Computed values

r2SCAN+rVV10 shifted to the HSE06 gap gives K2NaPaTe4 (No. 10) a calculated absorption edge offset above E_g of 0.23 eV, a photon energy at which the direct absorption coefficient reaches 10 μm⁻¹ of 2.09 eV, a 589 nm absorption coefficient due to k-conserving transitions of 11 per μm and an ideal solar conversion efficiency of a 0.5 micron thick PV cell without phonon-assisted absorption of 21.9 %.
r2SCAN meta-GGA predicts that Ta3MoMn2 (No. 123) has a density of states at the Fermi level with spin-orbit coupling of 0.64 per eV per atom.
r2SCAN meta-GGA predicts that LiPrGe (No. 189) has a R at λ = 450 nm of 48 %, a R at λ = 550 nm of 53 %, a R at λ = 633 nm of 52 % and a R at λ = 650 nm of 51 %.
r2SCAN meta-GGA gives SrGaF5 (No. 19) an energy above the convex hull of 16 meV atom⁻¹, a crystal binding energy relative to isolated atoms of 4.79 eV atom⁻¹ and a density ρ of 4.56 g cm⁻³.
r2SCAN meta-GGA predicts that PtCuSb4 (No. 14) has a ⟨V_Bader⟩(Pt) of 22.8 Å^3, a ⟨V_Bader⟩(Cu) of 14.9 Å^3 and a ⟨V_Bader⟩(Sb) of 24.7 Å^3.
r2SCAN meta-GGA predicts that TlMnZrS3 (Cmcm) has a calculated electronic band gap E_g with SOC included of 0.00 eV.
r2SCAN meta-GGA predicts that LiUNbO6 (No. 14) has a stiffness coefficient c46 of -8.0 GPa.
r2SCAN meta-GGA gives Ba2AuAl2 (C2/c) a R at λ = 450 nm of 47 %, a R at λ = 550 nm of 49 %, a R at λ = 633 nm of 49 % and a R at λ = 650 nm of 50 %.
r2SCAN meta-GGA gives PdGa4 (P-421c) a V_zz at the Pd nucleus of -1.77 ×10²¹ V/m², an EFG asymmetry (Pd) of 0.00, an unsigned quadrupole coupling constant (QCC) of Pd of 28.2 MHz, a highest zero-field quadrupole resonance frequency of the Pd nuclei of 8.46 MHz, a V_zz at the Ga nucleus of -5.42 ×10²¹ V/m² and an EFG asymmetry (Ga) of 0.70.
r2SCAN+rVV10 gives Cs2PuBr2Cl4 (No. 139) a minimum Pu–Cl interatomic distance of 2.59 Å, a minimum Pu–Br interatomic distance of 2.74 Å and a minimum Cs–Cl interatomic distance of 3.75 Å.
r2SCAN+rVV10 gives Gd2PoS2 (No. 164) a total magnetic moment per atom of 0.0 μB/atom.
r2SCAN meta-GGA gives NiPt2Sn4 (No. 12) a shear modulus G of 33.1 GPa, a Young's modulus (Y) of 89.1 GPa, a Poisson's ratio (μ) of 0.35, a density ρ of 10.6 g cm⁻³, a bulk modulus under hydrostatic loading of 95.3 GPa and a universal anisotropy index (5G_V/G_R + K_V/K_R − 6) of 3.1.
r2SCAN meta-GGA gives Zr4CuZn (P4/mmm) a real part of the dielectric constant at a wavelength of 633 nm of -0.69 and an ε_2 at 633 nm of 22.
r2SCAN+rVV10 predicts that C19H14N4OS (No. 2) has a calculated smallest direct gap of 2.15 eV.
r2SCAN+rVV10 predicts that Sr2LaYS4 (P2/m) has a hyperbolic bandwidth of 0.00 eV and an interband ε_2 averaged over 800–2500 nm of 3.3.
r2SCAN+U gives La2NiGeO6 (No. 14) a conduction-band effective mass of 2.30 m_0.
r2SCAN meta-GGA gives La2PtAl6Ge4 (R-3m) a shear modulus G of 49.5 GPa, a Young's modulus (Y) of 124 GPa, a Poisson's ratio (μ) of 0.25, a density ρ of 5.57 g cm⁻³, a bulk modulus under hydrostatic loading of 84.4 GPa and a universal anisotropy index (5G_V/G_R + K_V/K_R − 6) of 0.29.
r2SCAN+rVV10 gives K2ZnSe2 (No. 72) an effective hole mass parallel to a of 2.2 m_0, a hole eff. mass (b direction) of 2.6 m_0 and a hole effective mass along the c axis of 4.6 m_0.
r2SCAN meta-GGA gives Nb4SiSb2 (No. 140) a DOS at the Fermi level of 0.60 per eV per atom.
r2SCAN meta-GGA gives MgNiRh4In2 (P4/mmm) an E_f of -0.4 eV atom⁻¹.
r2SCAN meta-GGA gives KAuO2 (Cmcm) a ⟨V_Bader⟩(K) of 20.0 Å^3, a ⟨V_Bader⟩(Au) of 22.2 Å^3 and a ⟨V_Bader⟩(O) of 16.1 Å^3.
r2SCAN meta-GGA predicts that Ra2AgO3 (No. 71) has a V_zz at the Ag nucleus of 16.6 ×10²¹ V/m², an EFG asymmetry (Ag) of 0.42, a V_zz at the Ra nucleus of -6.10 ×10²¹ V/m² and an EFG asymmetry (Ra) of 0.02.
r2SCAN meta-GGA gives octalithium plumbate (Li8PbO6) (No. 148) a shear modulus G of 56.0 GPa, a Young's modulus (Y) of 139 GPa, a Poisson's ratio (μ) of 0.24, a density ρ of 4.33 g cm⁻³, a bulk modulus under hydrostatic loading of 91.0 GPa and a universal anisotropy index (5G_V/G_R + K_V/K_R − 6) of 0.81.
r2SCAN meta-GGA gives Ti8C5O3 (No. 166) a plasma frequency of 4.26 eV, a v_F,rms of 4.49 ×10⁵ m/s, a ρλ of 13.0 ×10⁻¹⁶ Ω m², a minimum unscreened plasma frequency of 3.44 eV, a largest intraband plasma frequency of 4.61 eV and a ρλ product along the best axis of 11.2 ×10⁻¹⁶ Ω m².